Calculated properties

| crystal | symmetry | system | method | remark | result |
|---|---|---|---|---|---|
| Rh₂AlIn | #164 | - | MS2 | - | average DOS within approximately ±0.4 eV of the Fermi level 0.409 states/eV per atom |
| Co₄Ga | #87 | FM spin arrangement | r²SCAN | - | average DOS within approximately ±0.4 eV of the Fermi level 0.706 states/eV per atom; DOS spin polarization near EF -56.37 %; largest single-site spin moment (m_max) 1.731 μ_B |
| VWS₃Se | #156 | P = 2 GPa | r²SCAN+D3(BJ)-ATM | - | average DOS within approximately ±0.4 eV of the Fermi level 0.185 states/eV per atom; DOS spin polarization near EF -47.19 %; largest single-site spin moment (m_max) 0.926 μ_B |
| Pb₂S₃ | #14 | - | SG4 | - | average DOS within approximately ±0.4 eV of the Fermi level 0.262 states/eV per atom |
| Pd₃NiSn₂Sb₆ | #148 | biaxial ε∥ = +0.5%, (101̄0) plane | GGA-PBEsol | - | average DOS within approximately ±0.4 eV of the Fermi level 0.437 states/eV per atom; E_strain 0.293 meV per atom; mean in-plane normal stress in the tension-positive convention 0.448 GPa |
| 4Hb-tantalum(IV) sulfide | - | biaxially strained by +1.5% in the (0001) plane, cell otherwise fixed | r²SCAN+rVV10 | - | average DOS within approximately ±0.4 eV of the Fermi level 0.530 states/eV per atom |
| RuCuZn2 | P42/mmc | - | GGA-PBEsol | - | average DOS within approximately ±0.4 eV of the Fermi level 0.601 states/eV per atom; DOS spin polarization near EF -7.78 %; largest single-site spin moment (m_max) 0.562 μ_B; total energy with respect to the Fm3̄m-ordered phase -4.005 meV per atom |
| C₁₂H₈Br₂AuN₄ | #2 | - | MS-PBEl | doubtful: the average over energy may be far from the value at the Fermi level itself, and can even change the other way | average DOS within approximately ±0.4 eV of the Fermi level 0.104 states/eV per atom |
| In₅AlN₃As₃ | #156 | sheared by +3% between the [0001] and [112̄0] axes | r²SCAN | - | average DOS within approximately ±0.4 eV of the Fermi level 0.078 states/eV per atom; E_strain 1.599 meV per atom; shear stress 0.825 GPa |
| Ru₅Pt₂Si₂Ge₂ | #156 | P = 15 GPa | SCAN | - | average DOS within approximately ±0.4 eV of the Fermi level 0.658 states/eV per atom |
| Nb₂Pt₂Se₅Te₃ | #156 | - | DFT-LDA | doubtful: the average over energy may be far from the value at the Fermi level itself, and can even change the other way | average DOS within approximately ±0.4 eV of the Fermi level 0.531 states/eV per atom |
| Hf₃C₂Sb | #194 | biaxial ε∥ = -0.75%, (0001) plane | r²SCAN | - | average DOS within approximately ±0.4 eV of the Fermi level 0.312 states/eV per atom; E_strain 1.931 meV per atom; mean in-plane normal stress in the tension-positive convention -2.630 GPa |